Relaxed structures from a DFT study of As on Si's site at the threading edge (a-type) dislocation in SiC (P63mc)

They can include metastable forms and reference structures, such as a clean host or a free molecule. Learned potentials proposed many of the starting structures, and made any amorphous part.

The defect in the dipole's cell (AsC240Si239, charge +1), relaxed in r2SCAN:
480
Lattice="13.9724 -16.1839 0.0157 16.7774 16.1839 -0.0009 0 0 10.0766" pbc="T T T"
Si 3.011 -3.276 0.007
Si 8.9 -3.335 0.009
Si 11.845 -3.202 0.008
Si 9.938 -0.523 0.007
Si 19.121 -0.264 0.013
Si 23.375 -0.297 0.015
Si 4.054 2.112 0.011
Si 7.645 2.103 0.024
Si 9.006 4.922 0.001
Si 21.188 5.179 0.009
Si 16.818 13.041 0.001
Si 4.807 -0.776 0.078
Si 7.11 -0.804 0.111
C 5.958 -3.479 1.85
C 18.724 -0.111 1.811
C 14.856 -13.965 1.9
C 10.435 -11.255 1.89
C 13.502 -11.275 1.898
C 16.635 -11.306 1.908
C 8.996 -8.607 1.885
C 12.039 -8.609 1.893
C 15.118 -8.587 1.9
C 18.237 -8.551 1.907
C 21.332 -8.52 1.91
C 7.482 -6.02 1.877
C 10.501 -5.97 1.888
C 13.527 -5.907 1.896
C 16.614 -5.844 1.898
C 19.762 -5.695 1.911
C 22.892 -5.72 1.904
C 8.904 -3.37 1.885
C 3.026 -3.272 1.888
C 11.846 -3.227 1.897
C 14.875 -3.167 1.899
C 17.999 -3.055 1.903
C 24.632 -3.073 1.903
C 21.377 -2.841 1.892
C 7.293 -0.761 1.937
C 4.678 -0.684 1.928
C 1.844 -0.496 1.875
C 10.024 -0.544 1.886
C 12.95 -0.455 1.889
C 15.931 -0.388 1.889
C 26.565 -0.414 1.899
C 29.607 -0.446 1.897
C 23.521 -0.319 1.896
C 4.113 2.099 1.898
C 7.504 2.062 1.905
C 10.766 2.218 1.894
C 28.53 2.249 1.892
C 13.861 2.302 1.882
C 25.518 2.307 1.879
C 16.814 2.416 1.86
C 19.723 2.534 1.857
C 22.611 2.459 1.87
C 5.822 4.826 1.894
C 8.974 4.898 1.901
C 12.096 4.982 1.891
C 15.15 5.042 1.882
C 24.192 5.006 1.881
C 18.165 5.084 1.878
C 21.185 5.108 1.882
C 22.723 7.631 1.879
C 10.465 7.689 1.893
C 13.562 7.701 1.887
C 16.616 7.706 1.883
C 19.655 7.676 1.88
C 21.202 10.204 1.875
C 18.182 10.32 1.883
C 12.06 10.39 1.887
C 15.144 10.371 1.886
C 16.825 13.025 1.887
C 13.775 13.059 1.888
Si 13.227 -14.862 2.527
Si 11.93 -12.163 2.526
Si 15.026 -12.182 2.524
Si 10.503 -9.496 2.525
Si 13.568 -9.495 2.527
Si 16.674 -9.487 2.527
Si 19.791 -9.497 2.526
Si 8.998 -6.87 2.524
Si 5.947 -6.833 2.523
Si 12.027 -6.842 2.525
Si 15.091 -6.788 2.526
Si 18.215 -6.698 2.528
Si 21.325 -6.655 2.53
Si 4.451 -4.259 2.516
Si 7.452 -4.303 2.516
Si 10.416 -4.219 2.523
Si 13.402 -4.124 2.525
Si 16.494 -4.045 2.526
Si 26.151 -4.009 2.532
Si 22.976 -3.889 2.537
Si 19.715 -3.811 2.541
Si 5.976 -1.778 2.512
Si 8.722 -1.625 2.522
Si 3.195 -1.51 2.534
Si 11.555 -1.442 2.521
Si 14.522 -1.383 2.517
Si 17.571 -1.297 2.518
Si 24.964 -1.304 2.532
Si 28.029 -1.35 2.531
Si 5.718 0.973 2.472
Si 9.274 1.178 2.506
Si 2.381 1.254 2.506
Si 12.419 1.322 2.513
Si 15.439 1.395 2.51
As 21.129 1.412 2.536
Si 23.985 1.446 2.525
Si 26.951 1.355 2.527
Si 18.324 1.568 2.492
Si 4.215 3.918 2.502
Si 7.419 3.902 2.502
Si 10.585 4.025 2.511
Si 13.671 4.096 2.514
Si 25.661 4.071 2.523
Si 16.684 4.172 2.511
Si 22.656 4.198 2.532
Si 19.693 4.258 2.528
Si 8.926 6.736 2.516
Si 24.232 6.747 2.523
Si 12.031 6.787 2.517
Si 15.097 6.813 2.517
Si 18.134 6.828 2.52
Si 21.184 6.829 2.525
Si 19.669 9.403 2.522
Si 10.479 9.513 2.516
Si 13.59 9.485 2.517
Si 16.645 9.463 2.52
Si 15.267 12.142 2.519
Si 18.274 12.071 2.522
Si 17.076 14.801 2.516
Si 21.909 -1.084 2.591
C 5.956 -1.869 4.329
C 13.271 -14.867 4.427
C 11.949 -12.172 4.421
C 15.043 -12.186 4.425
C 10.509 -9.507 4.416
C 13.576 -9.501 4.422
C 16.681 -9.489 4.429
C 19.794 -9.51 4.435
C 9 -6.883 4.407
C 12.027 -6.854 4.417
C 5.944 -6.843 4.403
C 15.09 -6.792 4.426
C 18.217 -6.703 4.434
C 21.327 -6.667 4.437
C 4.445 -4.289 4.388
C 7.454 -4.335 4.392
C 10.413 -4.245 4.406
C 13.384 -4.137 4.419
C 16.485 -4.042 4.43
C 26.168 -4.012 4.433
C 22.973 -3.908 4.446
C 19.728 -3.804 4.444
C 8.749 -1.702 4.402
C 3.237 -1.533 4.408
C 11.518 -1.469 4.415
C 14.489 -1.403 4.412
C 28.073 -1.361 4.425
C 17.577 -1.302 4.403
C 24.992 -1.304 4.424
C 21.929 -1.179 4.413
C 5.664 1.055 4.417
C 9.252 1.177 4.423
C 2.417 1.257 4.417
C 12.373 1.309 4.418
C 26.988 1.345 4.421
C 15.398 1.379 4.413
C 23.996 1.424 4.409
C 18.303 1.564 4.394
C 21.127 1.61 4.432
C 4.218 3.927 4.412
C 7.41 3.874 4.416
C 10.573 4.012 4.415
C 13.655 4.078 4.414
C 25.671 4.056 4.416
C 16.671 4.153 4.408
C 22.665 4.187 4.406
C 19.67 4.251 4.402
C 8.921 6.72 4.419
C 24.235 6.741 4.408
C 12.026 6.775 4.416
C 15.094 6.801 4.411
C 18.126 6.821 4.404
C 21.179 6.82 4.402
C 19.665 9.391 4.4
C 10.48 9.5 4.421
C 13.596 9.477 4.414
C 16.65 9.456 4.407
C 15.29 12.132 4.41
C 18.29 12.06 4.401
C 17.124 14.784 4.412
Si 14.886 -13.972 5.048
Si 10.449 -11.264 5.046
Si 13.517 -11.283 5.045
Si 16.64 -11.313 5.041
Si 9 -8.613 5.045
Si 12.042 -8.618 5.045
Si 15.119 -8.595 5.045
Si 18.237 -8.567 5.046
Si 21.331 -8.54 5.048
Si 7.479 -6.038 5.043
Si 10.495 -5.987 5.045
Si 13.516 -5.919 5.045
Si 16.606 -5.852 5.047
Si 19.761 -5.723 5.046
Si 5.953 -3.526 5.047
Si 8.892 -3.426 5.049
Si 3.051 -3.288 5.035
Si 11.815 -3.246 5.043
Si 14.842 -3.181 5.044
Si 4.791 -0.705 5.003
Si 12.882 -0.468 5.048
Si 15.854 -0.38 5.048
Si 26.619 -0.422 5.048
Si 23.534 -0.318 5.04
Si 7.491 2.018 5.039
Si 4.113 2.112 5.023
Si 10.737 2.211 5.039
Si 28.564 2.239 5.048
Si 13.821 2.29 5.042
Si 22.618 2.443 5.047
Si 5.82 4.811 5.032
Si 8.963 4.872 5.028
Si 12.083 4.969 5.034
Si 15.136 5.032 5.038
Si 24.204 5.007 5.045
Si 18.148 5.091 5.042
Si 21.181 5.101 5.039
Si 22.721 7.625 5.042
Si 10.466 7.671 5.034
Si 13.562 7.694 5.037
Si 16.614 7.705 5.038
Si 19.653 7.672 5.04
Si 21.199 10.191 5.041
Si 18.191 10.315 5.037
Si 12.072 10.385 5.037
Si 15.157 10.366 5.037
Si 16.858 13.017 5.037
Si 13.811 13.055 5.035
Si 22.905 -5.747 5.051
Si 17.988 -3.069 5.051
Si 24.661 -3.071 5.051
Si 21.414 -2.9 5.066
Si 7.264 -1.024 5.099
Si 9.952 -0.562 5.064
Si 1.921 -0.506 5.058
Si 29.669 -0.455 5.054
Si 18.708 -0.078 5.092
Si 25.54 2.29 5.05
Si 16.783 2.406 5.051
Si 19.716 2.531 5.052
C 14.873 -13.967 6.942
C 10.443 -11.251 6.931
C 13.508 -11.271 6.935
C 16.632 -11.304 6.937
C 9.005 -8.587 6.924
C 12.041 -8.599 6.931
C 15.117 -8.585 6.938
C 18.236 -8.567 6.945
C 21.333 -8.536 6.947
C 7.484 -6.005 6.917
C 10.493 -5.952 6.926
C 13.519 -5.899 6.934
C 16.612 -5.845 6.943
C 19.752 -5.727 6.946
C 5.953 -3.503 6.908
C 8.868 -3.354 6.915
C 3.043 -3.285 6.905
C 11.81 -3.221 6.927
C 14.854 -3.164 6.933
C 17.996 -3.067 6.943
C 24.608 -3.06 6.946
C 5.133 -0.786 6.876
C 6.77 -0.81 6.89
C 2.042 -0.511 6.939
C 9.799 -0.549 6.941
C 12.858 -0.465 6.932
C 29.689 -0.453 6.942
C 15.894 -0.408 6.925
C 26.614 -0.42 6.937
C 18.925 -0.305 6.896
C 23.566 -0.334 6.917
C 4.112 2.116 6.927
C 7.581 2.093 6.937
C 10.787 2.233 6.934
C 28.55 2.246 6.936
C 13.865 2.297 6.931
C 25.526 2.3 6.934
C 16.856 2.37 6.929
C 22.631 2.532 6.905
C 19.739 2.567 6.908
C 5.831 4.804 6.933
C 8.991 4.908 6.924
C 12.104 4.99 6.926
C 15.16 5.035 6.925
C 24.207 5.044 6.923
C 18.159 5.11 6.918
C 21.183 5.161 6.905
C 10.468 7.692 6.929
C 13.567 7.707 6.927
C 16.616 7.721 6.921
C 19.649 7.701 6.914
C 22.725 7.66 6.917
C 21.198 10.216 6.913
C 18.186 10.331 6.916
C 12.058 10.4 6.93
C 15.15 10.382 6.924
C 16.853 13.029 6.92
C 13.788 13.065 6.924
C 22.881 -5.721 6.951
C 21.312 -2.855 6.961
Si 4.58 -2.496 7.547
Si 22.335 0.833 7.549
Si 20.117 0.886 7.548
Si 16.527 -13.108 7.57
Si 13.365 -13.049 7.568
Si 11.994 -10.37 7.566
Si 15.085 -10.388 7.565
Si 18.23 -10.425 7.567
Si 8.967 -10.32 7.566
Si 7.49 -7.719 7.564
Si 10.521 -7.708 7.565
Si 13.566 -7.691 7.565
Si 16.66 -7.668 7.566
Si 19.776 -7.602 7.567
Si 22.876 -7.577 7.57
Si 5.957 -5.187 7.564
Si 8.961 -5.1 7.568
Si 11.964 -5.007 7.563
Si 15.018 -4.966 7.564
Si 18.13 -4.885 7.564
Si 24.495 -4.859 7.567
Si 21.312 -4.762 7.57
Si 7.34 -2.548 7.57
Si 10.24 -2.331 7.565
Si 13.247 -2.256 7.562
Si 16.319 -2.199 7.561
Si 26.268 -2.191 7.567
Si 19.506 -2.071 7.552
Si 23.089 -2.076 7.568
Si 3.761 0.341 7.567
Si 8.082 0.339 7.587
Si 0.57 0.446 7.561
Si 11.22 0.455 7.569
Si 14.273 0.52 7.566
Si 25.176 0.537 7.567
Si 28.223 0.479 7.57
Si 17.268 0.61 7.565
Si 5.839 2.932 7.57
Si 9.117 3.098 7.558
Si 12.266 3.199 7.56
Si 27.083 3.171 7.567
Si 15.305 3.264 7.563
Si 24.135 3.316 7.564
Si 18.249 3.385 7.564
Si 21.197 3.47 7.554
Si 7.386 5.783 7.554
Si 10.515 5.87 7.554
Si 13.609 5.923 7.557
Si 22.718 5.949 7.564
Si 16.641 5.972 7.56
Si 19.661 5.988 7.562
Si 21.191 8.505 7.561
Si 12.022 8.602 7.555
Si 15.1 8.612 7.557
Si 18.145 8.589 7.558
Si 19.731 11.155 7.557
Si 13.641 11.286 7.555
Si 16.709 11.261 7.556
Si 18.429 13.9 7.556
Si 15.39 13.959 7.554
C 8.953 -10.317 9.448
C 7.491 -7.705 9.444
C 5.962 -5.156 9.435
C 4.523 -2.481 9.429
C 7.399 -2.506 9.436
C 3.571 0.37 9.436
C 8.281 0.379 9.443
C 17.417 0.613 9.438
C 22.04 0.836 9.443
C 20.405 0.873 9.44
C 15.35 3.277 9.442
C 24.099 3.314 9.439
C 18.291 3.381 9.432
C 21.2 3.511 9.423
C 16.657 5.973 9.445
C 19.666 6 9.44
C 22.72 5.962 9.441
C 21.196 8.515 9.442
C 15.099 8.617 9.449
C 18.142 8.594 9.445
C 19.717 11.161 9.446
C 16.692 11.269 9.449
C 18.378 13.912 9.447
C 15.34 13.967 9.449
C 14.443 -15.725 9.46
C 16.498 -13.097 9.473
C 13.327 -13.038 9.463
C 11.979 -10.362 9.458
C 15.074 -10.38 9.467
C 18.23 -10.422 9.474
C 10.522 -7.7 9.453
C 13.568 -7.679 9.462
C 16.664 -7.659 9.467
C 19.776 -7.585 9.475
C 22.876 -7.567 9.475
C 8.978 -5.082 9.45
C 11.981 -4.989 9.458
C 15.037 -4.949 9.462
C 18.142 -4.867 9.467
C 24.481 -4.852 9.468
C 21.312 -4.752 9.478
C 10.294 -2.305 9.454
C 13.301 -2.237 9.459
C 16.373 -2.179 9.463
C 26.219 -2.185 9.467
C 19.558 -2.054 9.475
C 23.037 -2.08 9.47
C 11.335 0.479 9.45
C 14.374 0.535 9.453
C 25.047 0.55 9.46
C 28.138 0.489 9.461
C 5.845 2.893 9.468
C 9.153 3.116 9.465
C 12.31 3.215 9.456
C 27.044 3.182 9.452
C 7.389 5.789 9.461
C 10.528 5.883 9.459
C 13.625 5.932 9.45
C 12.021 8.61 9.453
C 13.622 11.294 9.451
Si 14.824 -13.961 10.087
Si 13.488 -11.264 10.085
Si 16.615 -11.299 10.088
Si 10.424 -11.241 10.083
Si 8.997 -8.579 10.083
Si 12.035 -8.592 10.083
Si 15.112 -8.578 10.084
Si 18.234 -8.562 10.085
Si 21.333 -8.527 10.088
Si 7.484 -5.983 10.082
Si 10.501 -5.944 10.083
Si 13.528 -5.888 10.082
Si 16.618 -5.836 10.08
Si 19.752 -5.725 10.087
Si 22.885 -5.72 10.082
Si 5.954 -3.439 10.065
Si 14.886 -3.148 10.081
Si 18.023 -3.051 10.078
Si 24.589 -3.051 10.083
Si 21.324 -2.884 10.067
Si 1.911 -0.498 10.069
Si 12.945 -0.446 10.08
Si 15.993 -0.387 10.077
Si 26.521 -0.406 10.087
Si 29.608 -0.442 10.088
Si 10.839 2.247 10.079
Si 13.917 2.314 10.073
Si 25.479 2.313 10.077
Si 28.502 2.255 10.083
Si 16.91 2.387 10.061
Si 22.572 2.516 10.066
Si 19.812 2.553 10.058
Si 5.83 4.805 10.071
Si 12.123 5.004 10.075
Si 15.179 5.05 10.073
Si 24.189 5.044 10.081
Si 18.185 5.114 10.078
Si 10.475 7.7 10.073
Si 13.571 7.717 10.074
Si 16.621 7.726 10.077
Si 19.655 7.715 10.08
Si 22.729 7.672 10.08
Si 21.203 10.237 10.079
Si 18.176 10.337 10.078
Si 12.052 10.408 10.071
Si 15.141 10.39 10.075
Si 13.757 13.076 10.074

The defect in the dipole's cell (AsC240Si239, charge +1), relaxed in r2SCAN:
480
Lattice="13.9724 -16.1839 0.0157 16.7774 16.1839 -0.0009 0 0 10.0766" pbc="T T T"
Si 19.754 -5.746 0.012
Si 3.01 -3.268 0.006
Si 8.906 -3.333 0.008
Si 11.854 -3.201 0.008
Si 9.948 -0.526 0.007
Si 12.961 -0.448 0.006
Si 16.018 -0.387 0.01
Si 23.348 -0.312 0.025
Si 4.047 2.11 0.01
Si 7.646 2.097 0.024
Si 10.846 2.24 0.004
Si 9.007 4.911 0.002
Si 21.181 5.204 0.01
Si 16.812 13.046 0
Si 4.809 -0.771 0.076
Si 7.116 -0.804 0.111
Si 19.154 -0.261 0.082
C 5.96 -3.472 1.849
C 14.84 -13.965 1.899
C 10.424 -11.254 1.889
C 13.493 -11.275 1.898
C 16.626 -11.31 1.908
C 8.998 -8.597 1.882
C 12.038 -8.608 1.892
C 15.117 -8.588 1.9
C 18.234 -8.564 1.907
C 21.332 -8.542 1.91
C 7.485 -6.011 1.876
C 10.506 -5.966 1.886
C 13.533 -5.906 1.895
C 16.622 -5.842 1.9
C 22.9 -5.763 1.906
C 19.763 -5.727 1.912
C 8.912 -3.369 1.883
C 3.024 -3.263 1.887
C 11.856 -3.227 1.896
C 14.891 -3.166 1.898
C 18.027 -3.05 1.904
C 24.614 -3.082 1.905
C 21.386 -2.949 1.893
C 7.305 -0.765 1.934
C 4.68 -0.678 1.926
C 1.836 -0.492 1.875
C 10.038 -0.548 1.886
C 12.973 -0.458 1.891
C 15.984 -0.391 1.897
C 26.526 -0.415 1.899
C 29.588 -0.444 1.897
C 23.42 -0.314 1.9
C 18.965 -0.119 1.897
C 4.101 2.1 1.897
C 7.5 2.056 1.905
C 10.773 2.211 1.894
C 28.509 2.249 1.892
C 13.877 2.298 1.884
C 25.481 2.3 1.882
C 16.844 2.406 1.867
C 22.579 2.478 1.857
C 19.706 2.606 1.851
C 5.817 4.816 1.894
C 8.975 4.884 1.902
C 12.1 4.973 1.892
C 15.152 5.041 1.883
C 24.191 5.025 1.875
C 18.144 5.123 1.875
C 21.176 5.138 1.881
C 22.723 7.648 1.877
C 10.469 7.669 1.893
C 13.56 7.699 1.888
C 16.606 7.725 1.882
C 19.649 7.696 1.879
C 21.201 10.217 1.874
C 18.177 10.333 1.883
C 12.055 10.385 1.888
C 15.136 10.38 1.885
C 16.818 13.033 1.886
C 13.764 13.062 1.887
Si 13.209 -14.86 2.527
Si 11.919 -12.162 2.525
Si 15.017 -12.183 2.524
Si 10.5 -9.493 2.524
Si 13.566 -9.494 2.526
Si 16.671 -9.492 2.527
Si 19.788 -9.51 2.527
Si 9.002 -6.86 2.522
Si 5.948 -6.817 2.521
Si 12.032 -6.839 2.524
Si 15.097 -6.785 2.525
Si 18.216 -6.713 2.528
Si 21.327 -6.684 2.532
Si 7.457 -4.295 2.515
Si 4.452 -4.247 2.515
Si 10.425 -4.216 2.521
Si 13.414 -4.121 2.524
Si 16.513 -4.033 2.525
Si 26.142 -4.011 2.533
Si 19.724 -3.852 2.541
Si 22.972 -3.946 2.547
Si 5.982 -1.77 2.511
Si 8.733 -1.626 2.52
Si 3.194 -1.501 2.534
Si 11.573 -1.442 2.52
Si 14.561 -1.378 2.513
Si 17.679 -1.253 2.504
Si 24.911 -1.31 2.537
Si 28.004 -1.348 2.531
Si 5.703 0.982 2.473
Si 9.28 1.171 2.505
Si 2.368 1.257 2.506
Si 12.434 1.317 2.513
Si 15.466 1.391 2.508
Si 23.924 1.444 2.528
Si 26.922 1.356 2.526
Si 18.384 1.54 2.484
Si 4.207 3.916 2.502
Si 7.417 3.893 2.502
Si 10.589 4.016 2.511
Si 13.677 4.09 2.514
Si 25.647 4.071 2.521
Si 16.689 4.169 2.51
Si 22.654 4.233 2.525
Si 19.662 4.312 2.528
Si 8.928 6.72 2.517
Si 12.034 6.775 2.518
Si 15.097 6.815 2.518
Si 24.233 6.765 2.521
Si 18.121 6.856 2.52
Si 21.18 6.855 2.523
Si 19.665 9.421 2.521
Si 10.483 9.487 2.518
Si 13.587 9.484 2.518
Si 16.638 9.478 2.52
Si 15.259 12.149 2.518
Si 18.27 12.083 2.521
Si 17.064 14.807 2.516
Si 21.091 1.809 2.65
Si 21.88 -1.264 2.654
C 5.96 -1.86 4.327
C 13.257 -14.865 4.426
C 11.94 -12.171 4.42
C 15.035 -12.186 4.424
C 10.506 -9.504 4.415
C 13.574 -9.501 4.421
C 16.677 -9.494 4.429
C 19.791 -9.523 4.435
C 9.004 -6.872 4.405
C 12.031 -6.852 4.416
C 5.945 -6.829 4.401
C 15.094 -6.792 4.425
C 18.219 -6.717 4.435
C 21.329 -6.694 4.439
C 4.445 -4.277 4.387
C 7.457 -4.327 4.391
C 10.421 -4.242 4.405
C 13.395 -4.135 4.419
C 16.499 -4.041 4.43
C 26.165 -4.019 4.433
C 19.738 -3.834 4.444
C 8.758 -1.703 4.401
C 3.237 -1.523 4.408
C 11.53 -1.47 4.414
C 14.507 -1.404 4.41
C 28.062 -1.359 4.424
C 17.61 -1.304 4.4
C 21.964 -1.284 4.403
C 24.984 -1.311 4.423
C 5.651 1.06 4.417
C 9.257 1.173 4.423
C 2.406 1.261 4.417
C 12.383 1.306 4.418
C 26.971 1.345 4.419
C 15.409 1.38 4.413
C 23.97 1.421 4.408
C 18.309 1.577 4.397
C 21.121 1.678 4.392
C 4.211 3.925 4.412
C 7.409 3.866 4.416
C 10.577 4.004 4.416
C 13.659 4.075 4.415
C 25.661 4.058 4.415
C 16.672 4.163 4.409
C 22.672 4.225 4.401
C 19.651 4.288 4.406
C 8.923 6.705 4.42
C 12.032 6.762 4.417
C 15.094 6.805 4.412
C 18.118 6.846 4.404
C 21.176 6.843 4.399
C 24.238 6.761 4.406
C 19.663 9.408 4.398
C 10.491 9.47 4.422
C 13.596 9.476 4.415
C 16.646 9.47 4.407
C 15.284 12.139 4.41
C 18.288 12.072 4.4
C 17.117 14.791 4.411
C 22.985 -3.979 4.455
Si 14.875 -13.97 5.047
Si 10.442 -11.262 5.044
Si 13.511 -11.282 5.044
Si 16.634 -11.315 5.041
Si 9.003 -8.601 5.042
Si 12.042 -8.616 5.044
Si 15.119 -8.595 5.044
Si 18.236 -8.576 5.046
Si 21.331 -8.557 5.048
Si 7.482 -6.029 5.042
Si 10.5 -5.981 5.043
Si 13.522 -5.918 5.043
Si 16.613 -5.854 5.046
Si 19.766 -5.742 5.045
Si 5.956 -3.518 5.045
Si 8.9 -3.424 5.048
Si 3.05 -3.277 5.034
Si 11.825 -3.245 5.042
Si 14.857 -3.181 5.043
Si 18.01 -3.074 5.049
Si 24.647 -3.091 5.045
Si 4.795 -0.697 5.002
Si 12.896 -0.47 5.047
Si 15.866 -0.377 5.045
Si 23.494 -0.353 4.989
Si 26.604 -0.425 5.042
Si 7.49 2.014 5.04
Si 4.104 2.113 5.023
Si 10.744 2.206 5.039
Si 28.551 2.24 5.046
Si 13.83 2.288 5.042
Si 25.52 2.287 5.043
Si 16.788 2.416 5.05
Si 22.595 2.473 5
Si 19.724 2.556 5.032
Si 5.817 4.803 5.032
Si 8.965 4.861 5.028
Si 12.087 4.961 5.035
Si 15.136 5.035 5.038
Si 24.204 5.028 5.04
Si 18.138 5.117 5.042
Si 21.174 5.124 5.029
Si 22.72 7.641 5.039
Si 10.471 7.652 5.035
Si 13.561 7.691 5.037
Si 16.607 7.72 5.038
Si 19.647 7.69 5.037
Si 21.199 10.205 5.039
Si 18.187 10.328 5.036
Si 12.07 10.375 5.036
Si 15.152 10.373 5.037
Si 16.853 13.024 5.036
Si 13.802 13.055 5.033
Si 22.915 -5.788 5.054
Si 21.441 -2.945 5.059
Si 7.274 -1.026 5.099
Si 9.962 -0.564 5.063
Si 1.916 -0.501 5.057
Si 29.659 -0.453 5.052
Si 18.674 -0.055 5.103
C 14.863 -13.967 6.941
C 13.501 -11.271 6.934
C 16.626 -11.308 6.936
C 10.435 -11.25 6.93
C 9.004 -8.58 6.922
C 12.039 -8.598 6.93
C 15.116 -8.586 6.937
C 18.235 -8.577 6.945
C 21.333 -8.552 6.948
C 7.486 -5.998 6.915
C 10.497 -5.948 6.925
C 13.524 -5.898 6.933
C 16.618 -5.847 6.943
C 19.755 -5.745 6.946
C 5.955 -3.497 6.906
C 8.873 -3.352 6.914
C 3.042 -3.277 6.904
C 11.819 -3.221 6.926
C 14.867 -3.165 6.933
C 18.013 -3.068 6.944
C 24.604 -3.069 6.945
C 5.134 -0.782 6.875
C 6.774 -0.808 6.889
C 9.807 -0.551 6.94
C 2.036 -0.507 6.939
C 12.87 -0.467 6.932
C 29.679 -0.451 6.94
C 15.908 -0.411 6.924
C 23.579 -0.363 6.893
C 26.603 -0.425 6.935
C 18.961 -0.307 6.889
C 4.105 2.115 6.927
C 7.582 2.089 6.937
C 10.792 2.228 6.935
C 28.538 2.246 6.935
C 13.871 2.295 6.932
C 25.512 2.298 6.931
C 16.857 2.378 6.931
C 19.735 2.593 6.905
C 22.619 2.578 6.88
C 5.828 4.795 6.933
C 8.992 4.898 6.924
C 12.107 4.984 6.927
C 15.159 5.039 6.925
C 18.153 5.129 6.919
C 24.201 5.054 6.919
C 21.177 5.186 6.898
C 10.47 7.678 6.931
C 13.565 7.706 6.927
C 16.611 7.732 6.921
C 19.645 7.717 6.912
C 22.724 7.673 6.915
C 21.197 10.226 6.912
C 18.182 10.342 6.915
C 12.055 10.395 6.93
C 15.146 10.387 6.924
C 16.848 13.035 6.919
C 13.781 13.065 6.923
C 22.884 -5.747 6.955
C 21.321 -2.886 6.964
Si 4.581 -2.49 7.546
As 22.273 0.823 7.5
Si 16.519 -13.11 7.57
Si 13.356 -13.048 7.567
Si 11.989 -10.369 7.565
Si 15.081 -10.39 7.565
Si 18.227 -10.433 7.567
Si 8.965 -10.312 7.564
Si 7.491 -7.709 7.562
Si 10.523 -7.703 7.564
Si 13.568 -7.691 7.564
Si 16.662 -7.672 7.566
Si 19.777 -7.616 7.568
Si 5.959 -5.179 7.563
Si 8.965 -5.096 7.567
Si 11.97 -5.006 7.563
Si 15.026 -4.967 7.563
Si 18.139 -4.891 7.565
Si 24.491 -4.874 7.568
Si 21.316 -4.79 7.572
Si 7.345 -2.546 7.569
Si 10.248 -2.331 7.564
Si 13.258 -2.258 7.562
Si 16.334 -2.203 7.563
Si 26.26 -2.197 7.567
Si 19.526 -2.086 7.561
Si 23.076 -2.118 7.569
Si 3.758 0.342 7.567
Si 8.088 0.337 7.587
Si 0.562 0.447 7.56
Si 11.229 0.452 7.57
Si 14.281 0.519 7.57
Si 25.18 0.538 7.57
Si 28.213 0.479 7.57
Si 17.252 0.623 7.583
Si 20.017 0.944 7.598
Si 5.836 2.926 7.57
Si 9.12 3.091 7.559
Si 12.27 3.194 7.561
Si 27.074 3.173 7.567
Si 15.304 3.27 7.567
Si 24.14 3.332 7.564
Si 18.236 3.409 7.566
Si 21.179 3.511 7.558
Si 7.386 5.771 7.555
Si 10.517 5.859 7.556
Si 13.607 5.922 7.558
Si 16.633 5.985 7.561
Si 19.652 6.009 7.56
Si 22.715 5.966 7.562
Si 21.189 8.518 7.559
Si 8.904 8.587 7.558
Si 12.018 8.595 7.556
Si 15.094 8.618 7.557
Si 18.139 8.602 7.557
Si 19.729 11.164 7.556
Si 13.634 11.286 7.555
Si 16.704 11.267 7.555
Si 18.425 13.904 7.555
Si 15.383 13.961 7.553
C 8.95 -10.31 9.445
C 7.492 -7.696 9.442
C 5.963 -5.15 9.434
C 8.982 -5.079 9.449
C 4.524 -2.476 9.429
C 7.403 -2.505 9.434
C 3.566 0.369 9.435
C 8.289 0.376 9.442
C 17.444 0.617 9.445
C 20.396 0.899 9.443
C 15.356 3.28 9.446
C 24.091 3.323 9.432
C 18.285 3.401 9.429
C 21.193 3.534 9.419
C 16.648 5.987 9.444
C 19.659 6.017 9.438
C 22.716 5.976 9.438
C 21.193 8.526 9.44
C 15.092 8.624 9.449
C 18.136 8.606 9.444
C 19.715 11.169 9.445
C 16.686 11.276 9.449
C 18.373 13.916 9.446
C 15.331 13.969 9.448
C 14.432 -15.725 9.46
C 16.488 -13.101 9.473
C 13.314 -13.039 9.462
C 11.973 -10.362 9.457
C 15.069 -10.382 9.466
C 18.226 -10.432 9.474
C 10.523 -7.696 9.451
C 13.568 -7.679 9.461
C 16.666 -7.663 9.468
C 19.776 -7.602 9.475
C 22.877 -7.587 9.476
C 11.986 -4.988 9.457
C 15.044 -4.95 9.462
C 18.151 -4.873 9.468
C 24.475 -4.861 9.469
C 21.315 -4.78 9.476
C 10.301 -2.306 9.453
C 13.312 -2.239 9.458
C 16.388 -2.18 9.464
C 26.207 -2.187 9.467
C 19.579 -2.053 9.483
C 23.023 -2.088 9.47
C 11.346 0.474 9.45
C 14.391 0.533 9.456
C 25.02 0.546 9.461
C 28.12 0.488 9.461
C 22.015 0.854 9.455
C 5.841 2.886 9.467
C 9.156 3.108 9.466
C 12.316 3.209 9.457
C 27.029 3.182 9.452
C 7.388 5.775 9.462
C 10.529 5.871 9.459
C 13.623 5.932 9.452
C 12.016 8.605 9.454
C 13.615 11.295 9.451
Si 14.813 -13.961 10.086
Si 13.482 -11.264 10.084
Si 16.609 -11.303 10.087
Si 10.417 -11.238 10.082
Si 8.998 -8.57 10.081
Si 12.035 -8.59 10.082
Si 15.112 -8.58 10.083
Si 18.233 -8.573 10.085
Si 21.332 -8.545 10.088
Si 7.486 -5.975 10.081
Si 10.505 -5.94 10.082
Si 13.533 -5.887 10.082
Si 16.625 -5.838 10.082
Si 22.884 -5.744 10.085
Si 5.956 -3.433 10.064
Si 14.899 -3.148 10.081
Si 18.04 -3.052 10.082
Si 24.579 -3.06 10.086
Si 21.319 -2.921 10.075
Si 1.905 -0.495 10.069
Si 26.5 -0.41 10.088
Si 29.595 -0.441 10.088
Si 13.926 2.311 10.077
Si 25.462 2.313 10.081
Si 28.488 2.255 10.084
Si 16.918 2.39 10.07
Si 19.802 2.59 10.076
Si 22.562 2.552 10.073
Si 5.827 4.794 10.072
Si 12.125 4.996 10.077
Si 15.178 5.052 10.076
Si 18.175 5.134 10.077
Si 24.186 5.058 10.076
Si 10.475 7.686 10.074
Si 13.568 7.716 10.075
Si 16.614 7.738 10.077
Si 19.649 7.732 10.08
Si 22.728 7.687 10.079
Si 21.202 10.248 10.078
Si 18.172 10.348 10.078
Si 12.047 10.403 10.072
Si 15.134 10.395 10.075
Si 13.748 13.076 10.073
